Calculated properties

| compound | symmetry | case | theory | remark | ω_max(Γ) [1/cm] |
|---|---|---|---|---|---|
| V₂Pd₈NiRu | C2/m | +2.4% uniaxial strain along [010] | DFT (PBEsol) | without LO-TO splitting | 247 |